Mo3VTe8 (molybdenum vanadium telluride) (P-6m2), neutral Te-site vacancy (site 3 of 4), supercell of 36 atoms
functional: r2SCAN
net spin magnetisation per cell: 5.065 μ_B
maximum local spin moment: 1.261 μ_B

Cs2AuCdO (cesium gold cadmium oxide) (P2_1/m), (010) slab, 9.7 Å thick film
functional: r2SCAN+D3(BJ)
computed smallest direct gap: 0.678 eV

WPt2 (P6/mmm)
functional: PBEsol
DOS within ~0.4 eV of E_F: 0.704 states/eV per atom

U-Co-Sn compound UCoSn (P-62m)
functional: LDA
DOS within ~0.2 eV of E_F: 1.866 states/eV per atom
spin polarization near the Fermi level: 74.24 %
maximum local spin moment: 1.688 μ_B

Hg6ZnCd5Se4Te8 (Fmm2)
functional: Stillinger-Weber (force field)
transverse elastic wave velocity in the polycrystal: 1.650 km/s
θ_D^el: 174.7 K

PbSnSe2 (lead tin selenide) (R-3m)
functional: PBEsol
formation energy: -0.49 eV per atom

ordered CdSe0.2Te0.8 (I-4m2)
functional: PBEsol
stiffness matrix element C13: 37.06 GPa
stiffness matrix element C33: 53.41 GPa
stiffness matrix element C44: 20.04 GPa
VRH Poisson's ratio: 0.350
longitudinal wave velocity of the polycrystalline aggregate: 3.275 km/s
transverse elastic wave velocity in the polycrystal: 1.573 km/s

Cr3Rh4 (C2/m), (001) surface, 11.6 Å film
functional: PBEsol
work function: 4.29 eV